Y2NiSi2 in No. 12 was studied in OFR2, where its N(E) within ~0.4 eV of E_F equals 0.645 states/eV per atom.
a CaRuCoSi2(100) slab in No. 119 (thickness t = 6.0 Å) was studied in HSEsol, where its N(E) within ~0.2 eV of E_F equals 0.444 states/eV per atom.
An aluminum dopant on a ruthenium site (AlRu) in orthorhombic RuB2 (site fraction 1/8) was studied in HSE06, where its N(E) within ~0.4 eV of E_F equals 0.171 states/eV per atom.
Cu4Pt4Au in No. 44 was studied in BEEF-vdW, where its theoretical band gap E_g equals 0.00 eV.
The (100) surface of NiCu2Al in I-4m2 (9.1 Å film) was studied in EAM (force field), where its surface energy per unit area equals 1.48 J/m^2.
A nickel dopant on a germanium site (NiGe) in A15 Mo3Ge in No. 223 (site fraction 1/8) was studied in PBEsol, where its substitution energy equals 0.52 eV.
Within rMS-RPBEl, B2 CoGa is found to have a N(E) within ~0.4 eV of E_F of 0.600 states/eV per atom.
A palladium dopant on a cobalt site (PdCo) (next to 6 Co, 1 Ga and 6 Ge) in Co4GaGe3 in No. 146 (site fraction 1/16) was studied in PBEsol, where its N(E) within ~0.4 eV of E_F equals 0.695 states/eV per atom, its spin polarization around the Fermi energy equals -18.58 %, its net spin magnetic moment per cell equals 2.824 μB and its max. atomic spin moment m_s equals 0.228 μB.
Within HSE06, Sc5AgSeS7 in No. 160 is found to have a formation energy from the elements of -1.88 eV/atom.
Within PBEsol, a NaBeP(100) slab in No. 129 (thickness t = 11.2 Å) is found to have a surface energy per unit area of 0.64 J/m^2.
An oxygen dopant on a nitrogen site (ON) (next to 3 Nb and 3 Ti) in Ti2Nb2CN3 in No. 12 (doped with 8.33% oxygen) was studied in PBEsol, where its N(E) within ~0.4 eV of E_F equals 0.366 states/eV per atom.
Within r²SCAN+D3(BJ), In3Ga5Se5S3 in No. 156 is found to have an a-axis length of 3.792 angstrom and a lattice parameter c of 32.36 angstrom.